Calculated properties

Formula	Case	Method	Remark	Si 2p BE (vs. EF, calibrated to one measured line) [eV]
monoclinic HfO₂(010) film contacted on both sides by W(110)	added Si atom (bonded to 4 O at 1.70 to 1.94 Å; 2.8 Å into the monoclinic HfO2(010) from the electrode's outer plane) at Si on Hf's site (2.8 Å into the monoclinic HfO2(010) from the electrode's outer plane) in a stack	PBEsol ΔSCF on r²SCAN geometries	atoms' shifts narrowly missed their lab check; one small model of the interface; includes a wider rearrangement of the stack; atoms move off their sites; the oxide's binding energies are probably too high	102.00